DFT results

ScTiN2 (space group P4/mmm), double counting: following, bands: r2scan, kelvin: 600, wavelength: 633 by r²SCAN+DMFT at 600 K with no U on the anions, paramagnetic, from the conductivity under 0.5 eV -> DMFT plasma frequency from the optical conductivity below 0.5 eV 5.45 eV
Ba3 La1 O12 Ti4 (space group R32) by r²SCAN+DMFT at 600 K with no U on the anions, paramagnetic, from the conductivity under 0.5 eV -> DMFT plasma frequency from the optical conductivity below 0.5 eV 2.17 eV
Fe1 Mn2 Si6 (space group P4/mmm), double counting: fixed, bands: r2scan, kelvin: 600, wavelength: 5000 by r²SCAN+DMFT at 600 K with a fixed double counting, paramagnetic, from the conductivity under 0.5 eV -> DMFT plasma frequency from the optical conductivity below 0.5 eV 2.97 eV
In1 Ni2 O4 (space group Fd-3m), double counting: following, bands: r2scan, kelvin: 600, wavelength: 5000 by r²SCAN+DMFT at 600 K with no U on the anions, paramagnetic, from the conductivity under 0.5 eV -> DMFT plasma frequency from the optical conductivity below 0.5 eV 2.24 eV
As1 Ge1 Li1 Mg1 Mn2 (space group Pmm2) by r²SCAN+DMFT at 600 K with no U on the anions and a fixed double counting, paramagnetic, from the conductivity under 0.5 eV (remark: as a metal, which may be false) -> DMFT plasma frequency from the optical conductivity below 0.5 eV 1.84 eV
O5 Sr2 Ti2 (space group P4/mmm), double counting: following, bands: r2scan, kelvin: 600, wavelength: 633 by r²SCAN+DMFT at 600 K with no U on the anions, paramagnetic, from the conductivity under 0.5 eV -> DMFT plasma frequency from the optical conductivity below 0.5 eV 2.96 eV
Co3 Ge2 Mn3 Te4 (space group P-6m2), double counting: fixed, bands: r2scan, kelvin: 600, wavelength: 5000 by r²SCAN+DMFT at 600 K with no U on the anions and a fixed double counting, paramagnetic, from the conductivity under 0.5 eV -> DMFT plasma frequency from the optical conductivity below 0.5 eV 3.20 eV
Cu2 Li1 Mn6 Te9 (space group Pmmn) by r²SCAN+DMFT at 600 K with no U on the anions and a fixed double counting, paramagnetic, from the conductivity under 0.5 eV -> DMFT plasma frequency from the optical conductivity below 0.5 eV 1.78 eV